DFT results

compound & symmetry & system & theory & remark & result \\
\hline
tetragonal LaCoAl₆ & P4/mmm & substitutional zinc on the aluminum site (5-fold site), 1 of 24 replaced & DFT-PBEsol & - & substitution energy -0.23 eV \\
orthorhombic AgCu₇ & Fmmm & substitutional gold on the copper site (site 2 of 3), 1 of 28 replaced & MACE-MPA-0 (machine-learned potential) & - & substitution energy -0.14 eV \\
HfPt₃Se₈ & - & sheet & DFT-r2SCAN & - & ionization energy 5.51 eV \\
PtI3 & C2/c & - & DFT-PBEsol & - & volume 32.3 Å³ per atom \\
(001)-oriented cubic Sr₂P surface & Fd-3m & d_slab = 9.3 Å & DFT-r2SCAN & - & surface energy 0.44 J/m² \\
(11-20)-oriented hexagonal TaVB₄ surface & P6/mmm & d_slab = 7.6 Å & DFT-PBEsol & - & work function 5.01 eV \\
(001)-oriented orthorhombic Mg₃MoN₃ surface & Cmcm & d_slab = 4.4 Å & DFT-r2SCAN & - & mean distance to the nearest neighbour 2.000 Å; distance between the film's outermost nuclei 2.491 Å; shortest distance between two atoms 1.915 Å \\
orthorhombic Cd₄SSeTe₂ & Amm2 & substitutional bromine on the selenium site, 1 of 4 replaced & DFT-r2SCAN & - & lattice constant a 4.494 Å; lattice constant b 8.982 Å; lattice constant c 12.51 Å; mean distance from the doped site to its 4 nearest neighbours 2.948 Å; change in volume per atom 1.929 % \\
orthorhombic Ca₆Zn₅Sn & Immm & - & r2SCAN+D3(BJ)-ATM & - & density of states within about 0.4 eV of the Fermi level 0.527 states/eV per atom \\
tetragonal Cs₂IrFCl₅ & I4mm & - & DFT-PBEsol & - & formation energy -1.45 eV per atom \\
monoclinic CaMgCu & P2₁/c & substitutional tin on the magnesium site, 1 of 8 replaced & optB88-vdW & - & density of states within about 0.4 eV of the Fermi level 0.543 states/eV per atom \\
Nb4CoP & P4/mcc & Te substituting for P, 1 in 4 & DFT-PBEsol & - & density of states within about 0.4 eV of the Fermi level 0.858 states/eV per atom \\
ZrWMoN2 & Cc & neutral B interstitial, 30-atom cell, from the pure elements & SevenNet-l3i5 (machine-learned potential) & - & formation energy 0.22 eV \\
(100)-oriented tetragonal Mn₄Co₃Ni surface & I4/mmm & d_slab = 8.0 Å & HSE12 & - & magnetic moment 2.68 μB per atom \\
(110)-oriented tetragonal V₃Ni₂ surface & I4/mmm & d_slab = 5.3 Å & BLYP & - & density of states within about 0.2 eV of the Fermi level 1.335 states/eV per atom \\
tetragonal Mg₅Pt₃ & I4/mcm & - & HISS & - & calculated band gap 0.00 eV \\
tetragonal In₃Sn & P4/mmm & - & DFT-PBEsol & - & density of states within about 0.4 eV of the Fermi level 0.490 states/eV per atom \\
ScSeS & P-1 & neutral Sc vacancy, 36-atom cell, from the pure elements & DFT-HSE06 & doubtful: it includes the strain energy of another functional's geometry & formation energy 8.42 eV \\
RhPtCu2 & Cm & Al substituting for Pt, 1 in 9 & DFT-r2SCAN & - & density of states within about 0.4 eV of the Fermi level 0.879 states/eV per atom \\
(010)-oriented monoclinic Sc₄S₅Se surface & C2/m & d_slab = 3.7 Å & DFT-PBEsol & - & electron affinity 4.49 eV \\
(010)-oriented orthorhombic HfTa₂C₂ surface & Immm & d_slab = 6.5 Å & DFT-r2SCAN & - & surface energy 2.32 J/m² \\
hexagonal titanium(II) sulfide & P-6m2 & substitutional carbon on the sulfur site, 1 of 27 replaced & SevenNet-0 (machine-learned potential) & - & substitution energy 1.76 eV \\
cubic Pu₄Sb₃P & Pm-3m & - & MGGAC & - & magnetic moment 2.49 μB per atom \\
monoclinic Ba₁₀Sr₅O₁₃Br₂ & C2/m & pair in the close arrangement & DFT-r2SCAN & - & shortest distance between the two Br atoms 3.520 Å \\